Computed values

| crystal | case | theory | remark | result |
|---|---|---|---|---|
| polar o-Hf₀.₅Zr₀.₅O₂ co-doped on the cation sublattice with Sc (12.5%) and Mo (6.25%) | stress-free, one Hf₁₃Zr₁₃Sc₄Mo₂O₆₄ SQS, most favourable unconstrained ferroelectric reversal path identified in a cell of 32 f.u. | DFT (LDA) | not checked against measurements | switching barrier 27.5 meV per formula unit |
| wurtzite GaN with 8.33% In on the cation sublattice | (0001) film, +2% biaxial strain, Ga₄₄In₄N₄₈ SQS cell, homogeneous polarization switching via the h-BN-like structure | DFT-PBEsol | not checked against measurements | switching barrier 450.5 meV per formula unit; energy of the reversed state relative to the start, with the dopants left in place 0.0 meV per formula unit; spontaneous polarization (half the charge switched along c) 123.7 μC/cm² |